Calculated properties

RPBE predicts that cubic Laves phase Al₂Sc (remark: not checked against measurements) has a ρ₀λ figure of merit in the constant-mean-free-path approximation of 14.1 ×10⁻¹⁶ Ω m².
LAK gives intermetallic Zr₅Sn₄ in P6₃/mcm, #193 (r2SCAN-relaxed structure) an a-axis ρ₀λ figure of merit in the constant-mean-free-path approximation of 32.5 ×10⁻¹⁶ Ω m², a ρ₀λ product along c (constant mean free path approximation) of 15.2 ×10⁻¹⁶ Ω m² and a resistivity times electron mean free path (same λ for all states, from the directional mean of the conductivity) of 23.6 ×10⁻¹⁶ Ω m².
r2SCAN+SOC predicts that L12 Al₃Lu in Pm3̄m, #221 (r2SCAN-relaxed structure) has a ρ₀λ figure of merit in the constant-mean-free-path approximation of 13.3 ×10⁻¹⁶ Ω m².
LAK gives Hf₂Si (dihafnium silicide) in I4/mcm, #140 (r2SCAN-relaxed structure) an a-axis ρ₀λ figure of merit in the constant-mean-free-path approximation of 33.3 ×10⁻¹⁶ Ω m², a ρ₀λ product along c (constant mean free path approximation) of 12.3 ×10⁻¹⁶ Ω m² and a resistivity times electron mean free path (same λ for all states, from the directional mean of the conductivity) of 21.2 ×10⁻¹⁶ Ω m².
LAK predicts that Pt5Ga3 in Cmmm (r2SCAN structure, axes c < a < b) (remark: the lattice has imaginary phonons at 295 K in one or more functionals) has an a-axis ρ₀λ figure of merit in the constant-mean-free-path approximation of 10.2 ×10⁻¹⁶ Ω m², a (ρ₀λ)_b, constant mean free path of 31.0 ×10⁻¹⁶ Ω m², a ρ₀λ product along c (constant mean free path approximation) of 13.3 ×10⁻¹⁶ Ω m² and a resistivity times electron mean free path (same λ for all states, from the directional mean of the conductivity) of 14.6 ×10⁻¹⁶ Ω m².
GGA-PBEsol predicts that intermetallic KAu₄Sn₆ in Fddd, #70 (r²SCAN geometry, a < b < c setting) has an a-axis ρ₀λ figure of merit in the constant-mean-free-path approximation of 21.8 ×10⁻¹⁶ Ω m², a (ρ₀λ)_b, constant mean free path of 19.7 ×10⁻¹⁶ Ω m², a ρ₀λ product along c (constant mean free path approximation) of 56.6 ×10⁻¹⁶ Ω m² and a resistivity times electron mean free path (same λ for all states, from the directional mean of the conductivity) of 26.2 ×10⁻¹⁶ Ω m².
r2SCAN meta-GGA predicts that intermetallic YPtAl in Pnma, #62 (r²SCAN geometry, b < a < c setting) has an a-axis ρ₀λ figure of merit in the constant-mean-free-path approximation of 17.0 ×10⁻¹⁶ Ω m², a (ρ₀λ)_b, constant mean free path of 16.6 ×10⁻¹⁶ Ω m², a ρ₀λ product along c (constant mean free path approximation) of 25.2 ×10⁻¹⁶ Ω m² and a resistivity times electron mean free path (same λ for all states, from the directional mean of the conductivity) of 18.9 ×10⁻¹⁶ Ω m².
r2SCAN+SOC gives tetragonal pentatantalum trisilicide (r2SCAN-relaxed structure) an a-axis ρ₀λ figure of merit in the constant-mean-free-path approximation of 18.1 ×10⁻¹⁶ Ω m², a ρ₀λ product along c (constant mean free path approximation) of 18.8 ×10⁻¹⁶ Ω m² and a resistivity times electron mean free path (same λ for all states, from the directional mean of the conductivity) of 18.4 ×10⁻¹⁶ Ω m².
r2SCAN meta-GGA predicts that intermetallic Hf₂Pd₂In in P4/mbm, #127 (r2SCAN-relaxed structure) has an a-axis ρ₀λ figure of merit in the constant-mean-free-path approximation of 33.0 ×10⁻¹⁶ Ω m², a ρ₀λ product along c (constant mean free path approximation) of 8.16 ×10⁻¹⁶ Ω m² and a resistivity times electron mean free path (same λ for all states, from the directional mean of the conductivity) of 16.4 ×10⁻¹⁶ Ω m².
RPBE gives intermetallic ScCu₂ in I4/mmm, #139 (remark: not checked against measurements) an a-axis ρ₀λ figure of merit in the constant-mean-free-path approximation of 13.7 ×10⁻¹⁶ Ω m², a ρ₀λ product along c (constant mean free path approximation) of 15.3 ×10⁻¹⁶ Ω m² and a ρλ averaged over directions at constant λ of 14.2 ×10⁻¹⁶ Ω m².
HSE06 hybrid DFT gives Na₃Pt₄Ge₄ (sodium platinum germanide) in I4̄3m, #217 (r2SCAN-relaxed structure) a ρ₀λ figure of merit in the constant-mean-free-path approximation of 25.2 ×10⁻¹⁶ Ω m².
HSE06 hybrid DFT predicts that LuRh₃C (lutetium rhodium carbide) in Pm3̄m, #221 (r2SCAN-relaxed structure) has a ρ₀λ figure of merit in the constant-mean-free-path approximation of 106 ×10⁻¹⁶ Ω m².
GGA-PBEsol gives SnP₃ (tin triphosphide) in R3̄m, #166 (r2SCAN-relaxed structure) an a-axis ρ₀λ figure of merit in the constant-mean-free-path approximation of 32.1 ×10⁻¹⁶ Ω m², a ρ₀λ product along c (constant mean free path approximation) of 19.8 ×10⁻¹⁶ Ω m² and a resistivity times electron mean free path (same λ for all states, from the directional mean of the conductivity) of 26.6 ×10⁻¹⁶ Ω m².
r2SCAN meta-GGA predicts that La3HfBi5 in P63/mcm (r2SCAN structure) (remark: without dispersion, so weakly bound layers or chains may lie too far apart) has an a-axis ρ₀λ figure of merit in the constant-mean-free-path approximation of 82.4 ×10⁻¹⁶ Ω m², a ρ₀λ product along c (constant mean free path approximation) of 21.0 ×10⁻¹⁶ Ω m² and a resistivity times electron mean free path (same λ for all states, from the directional mean of the conductivity) of 41.7 ×10⁻¹⁶ Ω m².
r2SCAN meta-GGA predicts that intermetallic Y₄PdGa₁₂ in Im3̄m, #229 (r2SCAN-relaxed structure) has a ρ₀λ figure of merit in the constant-mean-free-path approximation of 25.9 ×10⁻¹⁶ Ω m².
GGA-PBEsol predicts that Ga (gallium) in Cmcm, #63 (remark: not checked against measurements; the lattice has imaginary phonons at 295 K in one or more functionals) has an a-axis ρ₀λ figure of merit in the constant-mean-free-path approximation of 7.64 ×10⁻¹⁶ Ω m², a (ρ₀λ)_b, constant mean free path of 7.73 ×10⁻¹⁶ Ω m², a ρ₀λ product along c (constant mean free path approximation) of 5.53 ×10⁻¹⁶ Ω m² and a ρλ averaged over directions at constant λ of 6.80 ×10⁻¹⁶ Ω m².
HSE06 hybrid DFT gives intermetallic TaBe₃ in R3̄m, #166 (r2SCAN-relaxed structure) an a-axis ρ₀λ figure of merit in the constant-mean-free-path approximation of 17.5 ×10⁻¹⁶ Ω m², a ρ₀λ product along c (constant mean free path approximation) of 21.8 ×10⁻¹⁶ Ω m² and a resistivity times electron mean free path (same λ for all states, from the directional mean of the conductivity) of 18.7 ×10⁻¹⁶ Ω m².
GGA-PBEsol predicts that LuNi₄B (lutetium nickel boride) in P6/mmm, #191 (r2SCAN-relaxed structure) has an a-axis ρ₀λ figure of merit in the constant-mean-free-path approximation of 22.1 ×10⁻¹⁶ Ω m², a ρ₀λ product along c (constant mean free path approximation) of 9.03 ×10⁻¹⁶ Ω m² and a resistivity times electron mean free path (same λ for all states, from the directional mean of the conductivity) of 14.9 ×10⁻¹⁶ Ω m².
r2SCAN meta-GGA predicts that Ba₂Mg₃Si₄ (barium magnesium silicide) in C2/m, #12 (r²SCAN geometry, b < a < c setting) has a resistivity times electron mean free path (same λ for all states, from the directional mean of the conductivity) of 87.6 ×10⁻¹⁶ Ω m².
LAK gives ScGe (scandium monogermanide) in Cmcm, #63 (remark: not checked against measurements) an a-axis ρ₀λ figure of merit in the constant-mean-free-path approximation of 50.9 ×10⁻¹⁶ Ω m², a (ρ₀λ)_b, constant mean free path of 28.9 ×10⁻¹⁶ Ω m², a ρ₀λ product along c (constant mean free path approximation) of 7.38 ×10⁻¹⁶ Ω m² and a ρλ averaged over directions at constant λ of 15.8 ×10⁻¹⁶ Ω m².
r2SCAN meta-GGA gives intermetallic Na₂HgPb in Cmcm, #63 (structure relaxed with r2SCAN, axes chosen so that a > b > c) an a-axis ρ₀λ figure of merit in the constant-mean-free-path approximation of 176 ×10⁻¹⁶ Ω m², a (ρ₀λ)_b, constant mean free path of 43.6 ×10⁻¹⁶ Ω m², a ρ₀λ product along c (constant mean free path approximation) of 40.7 ×10⁻¹⁶ Ω m² and a resistivity times electron mean free path (same λ for all states, from the directional mean of the conductivity) of 56.4 ×10⁻¹⁶ Ω m².
LAK gives alpha-MoSi2 in I4/mmm (remark: not checked against measurements) an a-axis ρ₀λ figure of merit in the constant-mean-free-path approximation of 70.3 ×10⁻¹⁶ Ω m², a ρ₀λ product along c (constant mean free path approximation) of 59.2 ×10⁻¹⁶ Ω m² and a ρλ averaged over directions at constant λ of 66.2 ×10⁻¹⁶ Ω m².
HSE06 hybrid DFT predicts that antiperovskite Ca₃AuN (r2SCAN-relaxed structure) has a ρ₀λ figure of merit in the constant-mean-free-path approximation of 20.0 ×10⁻¹⁶ Ω m².
LAK gives SrPdSi (strontium palladium silicide) in P2₁3, #198 (r2SCAN-relaxed structure) a ρ₀λ figure of merit in the constant-mean-free-path approximation of 41.5 ×10⁻¹⁶ Ω m².
r2SCAN meta-GGA gives HfCuSiAs in P4/nmm, #129 (r2SCAN-relaxed structure) an a-axis ρ₀λ figure of merit in the constant-mean-free-path approximation of 22.9 ×10⁻¹⁶ Ω m², a ρ₀λ product along c (constant mean free path approximation) of 72.3 ×10⁻¹⁶ Ω m² and a resistivity times electron mean free path (same λ for all states, from the directional mean of the conductivity) of 29.6 ×10⁻¹⁶ Ω m².
LAK predicts that B2 ScAl in Pm-3m (remark: not checked against measurements) has a ρ₀λ figure of merit in the constant-mean-free-path approximation of 20.1 ×10⁻¹⁶ Ω m².
HSE06 hybrid DFT gives B2 RhIn (r2SCAN-relaxed structure) (remark: the lattice has imaginary phonons at 295 K in one or more functionals) a ρ₀λ figure of merit in the constant-mean-free-path approximation of 15.5 ×10⁻¹⁶ Ω m².
LAK gives β-W-type Nb₃In (r2SCAN-relaxed structure) (remark: the lattice has imaginary phonons at 295 K in one or more functionals) a ρ₀λ figure of merit in the constant-mean-free-path approximation of 8.84 ×10⁻¹⁶ Ω m².
LAK gives intermetallic CaAu₅ in F4̄3m, #216 (r2SCAN-relaxed structure) a ρ₀λ figure of merit in the constant-mean-free-path approximation of 20.1 ×10⁻¹⁶ Ω m².
GGA-PBEsol gives AgMo₆S₈ (silver molybdenum sulfide) in R3̄, #148 (r2SCAN-relaxed structure) an a-axis ρ₀λ figure of merit in the constant-mean-free-path approximation of 38.0 ×10⁻¹⁶ Ω m², a ρ₀λ product along c (constant mean free path approximation) of 28.2 ×10⁻¹⁶ Ω m² and a resistivity times electron mean free path (same λ for all states, from the directional mean of the conductivity) of 34.0 ×10⁻¹⁶ Ω m².
GGA-PBEsol gives CaNi₂As₂ (calcium nickel arsenide) in I4/mmm, #139 (r2SCAN-relaxed structure) an a-axis ρ₀λ figure of merit in the constant-mean-free-path approximation of 14.7 ×10⁻¹⁶ Ω m², a ρ₀λ product along c (constant mean free path approximation) of 9.05 ×10⁻¹⁶ Ω m² and a resistivity times electron mean free path (same λ for all states, from the directional mean of the conductivity) of 12.2 ×10⁻¹⁶ Ω m².
r2SCAN meta-GGA gives intermetallic LaCuPb in P6₃/mmc, #194 (r2SCAN-relaxed structure) an a-axis ρ₀λ figure of merit in the constant-mean-free-path approximation of 53.6 ×10⁻¹⁶ Ω m², a ρ₀λ product along c (constant mean free path approximation) of 109 ×10⁻¹⁶ Ω m² and a resistivity times electron mean free path (same λ for all states, from the directional mean of the conductivity) of 64.6 ×10⁻¹⁶ Ω m².